1. La4GeAs2Te (P2/m): r2SCAN+rVV10 lightness in the CIE L*a*b* color space 63, CIELAB a* -1, CIELAB b* -1, chroma (C*_ab) 2
2. Sc₅Mg₂Pd₂In (No. 127): r²SCAN lightness in the CIE L*a*b* color space 78, CIELAB a* -3, CIELAB b* 3, chroma (C*_ab) 5
3. Sr₂YPd₄Sb₃ (No. 115): r²SCAN lightness in the CIE L*a*b* color space 71, CIELAB a* 2, CIELAB b* 6, chroma (C*_ab) 7
4. CaRh₆SiP₃ (No. 187): r²SCAN lightness in the CIE L*a*b* color space 76, CIELAB a* 2, CIELAB b* -2, chroma (C*_ab) 3
5. CaPdSn₄ (No. 11): r²SCAN lightness in the CIE L*a*b* color space 87, CIELAB a* 0.00, CIELAB b* 3, chroma (C*_ab) 3
6. MgHfAuZn (No. 216): r²SCAN lightness in the CIE L*a*b* color space 74, CIELAB a* 7, CIELAB b* 6, chroma (C*_ab) 9
7. lonsdaleite-type tin: r²SCAN lightness in the CIE L*a*b* color space 76, CIELAB a* 1, CIELAB b* -8, chroma (C*_ab) 8
8. Cu₆AuAl (No. 187): r²SCAN lightness in the CIE L*a*b* color space 88, CIELAB a* 1, CIELAB b* 8, chroma (C*_ab) 9
9. Y₃Co₂Ni (No. 123): r²SCAN lightness in the CIE L*a*b* color space 74, CIELAB a* 3, CIELAB b* 2, chroma (C*_ab) 3
10. Ni2RuPtAl4 (R-3m): r²SCAN lightness in the CIE L*a*b* color space 76, CIELAB a* 6, CIELAB b* 12, chroma (C*_ab) 13
11. Sc5Mg2RuIr2 (P4/mbm): r²SCAN lightness in the CIE L*a*b* color space 78, CIELAB a* 3, CIELAB b* 5, chroma (C*_ab) 6
12. Y2SnGe2 (P4/mbm): r²SCAN lightness in the CIE L*a*b* color space 78, CIELAB a* 1, CIELAB b* 3, chroma (C*_ab) 4
13. TiIrCu (No. 63): r²SCAN lightness in the CIE L*a*b* color space 77, CIELAB a* 2, CIELAB b* -1, chroma (C*_ab) 2
14. Hf2FeRh (P4/mmm): r²SCAN lightness in the CIE L*a*b* color space 73, CIELAB a* 2, CIELAB b* 1, chroma (C*_ab) 2
15. HfRuSn (No. 189): r²SCAN lightness in the CIE L*a*b* color space 77, CIELAB a* -2, CIELAB b* 1, chroma (C*_ab) 3
16. Gd₃ScO (No. 221): r²SCAN lightness in the CIE L*a*b* color space 78, CIELAB a* 1, CIELAB b* 4, chroma (C*_ab) 4
17. TiSnSe₄ (No. 10): r2SCAN+rVV10 lightness in the CIE L*a*b* color space 62, CIELAB a* 5, CIELAB b* 3, chroma (C*_ab) 6
18. Sn₄BiSb₅ (No. 139): r2SCAN+rVV10 lightness in the CIE L*a*b* color space 95, CIELAB a* 0.00, CIELAB b* -1, chroma (C*_ab) 1
19. Mg₂Pd₄Al₃ (No. 12): r²SCAN lightness in the CIE L*a*b* color space 80, CIELAB a* 8, CIELAB b* 12, chroma (C*_ab) 14
20. Sc₂ZrZn₂ (No. 127): r²SCAN lightness in the CIE L*a*b* color space 76, CIELAB a* 4, CIELAB b* 10, chroma (C*_ab) 11
21. Pt₅HgP (No. 123): r²SCAN lightness in the CIE L*a*b* color space 83, CIELAB a* -3, CIELAB b* 5, chroma (C*_ab) 6
22. Zr₃IrAu₂Al₃ (No. 189): r²SCAN lightness in the CIE L*a*b* color space 76, CIELAB a* 0.00, CIELAB b* 1, chroma (C*_ab) 1
23. Ba₄Ir₃O₁₀ (No. 14): r²SCAN lightness in the CIE L*a*b* color space 44, CIELAB a* -6, CIELAB b* -10, chroma (C*_ab) 11
24. Sc₅Ru₄Cu (No. 123): r²SCAN lightness in the CIE L*a*b* color space 72, CIELAB a* -7, CIELAB b* 2, chroma (C*_ab) 7